With HISS, we obtain for tetragonal Ag2CdI4 (space group I-42m, tetragonal) (-2.4% biaxial strain in the (100) plane) a min. optical phonon freq. at Γ (imag. as negative) of 29.08 cm⁻¹.

Calculations on NaHS (space group P21/m) (on the lattice of NaHSe) with PET-OMat-S (machine-learned potential) yield a min. optical phonon freq. at Γ (imag. as negative) of 69.40 cm⁻¹.

With r2SCAN, we obtain for ZrCoPtZn (space group F-43m, cubic) a min. optical phonon freq. at Γ (imag. as negative) of 139.1 cm⁻¹.

Calculations on CdHg2SeTe2 (space group I-4m2, tetragonal) with LDA yield a min. optical phonon freq. at Γ (imag. as negative) of 24.04 cm⁻¹.

Calculations on GdAlO3 (space group R-3c) with MACE-MPA-0 (machine-learned potential) yield a min. optical phonon freq. at Γ (imag. as negative) of 49.35 cm⁻¹.

With MACE-MPA-0 (machine-learned potential), we obtain for Ag2PbSiTe4 (space group I-42m, tetragonal) (on the lattice of Ag2CdSiTe4) a min. optical phonon freq. at Γ (imag. as negative) of -27.17 cm⁻¹.

With PBEsol, we obtain for LaNi3ZnAl (space group P2/m, monoclinic) a min. optical phonon freq. at Γ (imag. as negative) of 90.17 cm⁻¹, an electron-phonon coupling constant λ of 0.375 and an electron mean free path (EMFP) at room temperature of 4.914 nm.

Calculations on Li2GaVO4 (space group I-4, tetragonal) with PBEsol yield a min. optical phonon freq. at Γ (imag. as negative) of 185.8 cm⁻¹.